First-principles data

Formula  System  Method  Remark  Result
hydroxylated h-La2O3(0001) with 10.0 OH nm⁻²  Cl atom (in Cl5Si2; bonded to Si; accepting an H bond from O; one of 4 alike) of the adsorbed product of the step O-H* + Si2Cl6 → O-Si(SiCl3)Cl2* + HCl (SiCl3 = trichlorosilyl), surface coverage 0.83 nm⁻²  r2SCAN ΔSCF on r2SCAN+rVV10 geometries  its lab check passed, but had no case like this; one of several forms of this termination; the surface is metastable, as it has a lower form; the product may have lower forms; a little less sure, as it converged slowly  core-level Cl 2p3/2 binding energy (from the vacuum level of the adsorbate-free surface, calibrated to one measured line) 203.10 eV
reaction Ru(CH2CHCH2)2(cod)* → Ru(cyclo[CCH2CH2CHCHCH2CH2CH])(CH2CHCH2)2* + H* on Ru(0001) precovered with 7.5 CO per nm²  1.59 nm² cell, cod: 1,5-cyclooctadiene  RPBE//rev-vdW-DF2  the barrier may be too high, as the path starts above the reactants' lowest state; the clean surface's value is doubtful  energy of the transition state less that on the clean surface, both relative to the gas 2.42 eV